{"formula": "wurtzite GaN", "sg": "P63mc", "case": "Li on Ga's site next to O on N's site, charge 0, spin 1/2, about Cs symmetry", "xc": "r2SCAN on HSE06 geometries", "total spin population on the Ga atoms [electrons]": -0.03, "total spin population on the Li atoms [electrons]": 0.02, "total spin population on the N atoms [electrons]": 1.00, "total spin population on the O atoms [electrons]": 0.00}